{"compound": "Bi2 O1 S2", "space_group": "Cmme, no. 67", "system": "As_S (4-fold site), on 1 of 12 sublattice sites", "method": "DFT-LDA", "remark": "doubtful", "total spin magnetic moment of the cell [Bohr magnetons]": 0.493, "maximum atom-resolved spin moment [Bohr magnetons]": 0.310}
{"compound": "Y2MnSe4", "space_group": "I41/amd", "system": "Ga substituting for Mn, 1 in 4", "method": "DFT (PBEsol)", "remark": "doubtful: the moment doesn't fit the electron count, so bands are partly filled on this k-mesh", "total spin magnetic moment of the cell [Bohr magnetons]": 14.89, "maximum atom-resolved spin moment [Bohr magnetons]": 4.251}
{"compound": "fergusonite YNbO4", "system": "Sr_Nb, on 1 of 4 sublattice sites", "method": "r2SCAN+rVV10", "total spin magnetic moment of the cell [Bohr magnetons]": 3, "maximum atom-resolved spin moment [Bohr magnetons]": 0.577}
{"compound": "Cr1 N4 Ti3", "space_group": "Pmmm, no. 47", "system": "V_Cr^0, supercell size: 32 atoms", "method": "HSE06 hybrid DFT", "remark": "doubtful", "total spin magnetic moment of the cell [Bohr magnetons]": 6.01}
{"compound": "Ca1 Co1 O8 S2", "space_group": "C2/m, no. 12", "system": "Cu_i^0, supercell size: 36 atoms", "method": "r2SCAN meta-GGA", "total spin magnetic moment of the cell [Bohr magnetons]": 8, "maximum atom-resolved spin moment [Bohr magnetons]": 2.425}
{"compound": "La2 Mo1 O6", "space_group": "P21/c, no. 14", "system": "Nb_Mo, on 1 of 4 sublattice sites", "method": "r2SCAN meta-GGA", "total spin magnetic moment of the cell [Bohr magnetons]": 1, "maximum atom-resolved spin moment [Bohr magnetons]": 0.259}
{"compound": "B3 BeSe", "system": "Sn_Se, on 1 of 27 sublattice sites", "method": "r2SCAN meta-GGA", "total spin magnetic moment of the cell [Bohr magnetons]": 2}
{"compound": "F3 O2 Re1", "space_group": "P21/c, no. 14", "system": "Cl_O (site 2 of 2), on 1 of 16 sublattice sites", "method": "rVV10", "total spin magnetic moment of the cell [Bohr magnetons]": 1}
{"compound": "Ca1 S5 Sn2", "space_group": "Pmmn, no. 59", "system": "V_Ca^0, supercell size: 32 atoms", "method": "TM", "total spin magnetic moment of the cell [Bohr magnetons]": 2, "maximum atom-resolved spin moment [Bohr magnetons]": 0.285}
{"compound": "As2 Cs3 Na3", "space_group": "R-3m, no. 166", "system": "V_Cs^0 (13-fold site), supercell size: 32 atoms", "method": "r2SCAN+D3(BJ)", "total spin magnetic moment of the cell [Bohr magnetons]": 1, "maximum atom-resolved spin moment [Bohr magnetons]": 0.136}
{"compound": "Co1 F4 Mg1", "space_group": "Cmmm, no. 65", "system": "O_F (next to 1 Co and 2 Mg), +1% equibiaxial strain parallel to (001), a {001} plane of the underlying tetragonal lattice, O doping level 12.5%", "method": "DFT (PBEsol)", "total spin magnetic moment of the cell [Bohr magnetons]": 7}
{"compound": "Am1 Br1 O1", "system": "Y_Am in a sheet, Y doping level: 25%", "method": "HSE03", "total spin magnetic moment of the cell [Bohr magnetons]": 18, "maximum atom-resolved spin moment [Bohr magnetons]": 5.357}
{"compound": "Ni3In", "space_group": "P63/mmc", "system": "Cd substituting for In, 1 in 6", "method": "rVV10", "remark": "doubtful", "total spin magnetic moment of the cell [Bohr magnetons]": 3.687}
{"compound": "Cd1 Rb2 Sn1", "space_group": "Cmcm, no. 63", "system": "Rb_i^0, supercell size: 32 atoms", "method": "DFT-LDA", "remark": "doubtful", "total spin magnetic moment of the cell [Bohr magnetons]": 0.000, "maximum atom-resolved spin moment [Bohr magnetons]": 0.000}
{"compound": "Al1 Ga5 N6", "space_group": "Pm, no. 6", "system": "V_Ga^0 (site 1 of 5), supercell size: 24 atoms", "method": "DFT (PBEsol)", "total spin magnetic moment of the cell [Bohr magnetons]": 2.969, "maximum atom-resolved spin moment [Bohr magnetons]": 0.555}
{"compound": "CaMgTi2O6", "space_group": "R3", "system": "Ga substituting for Mg, 1 in 4", "method": "DFT (PBEsol)", "total spin magnetic moment of the cell [Bohr magnetons]": 0.993, "maximum atom-resolved spin moment [Bohr magnetons]": 0.101}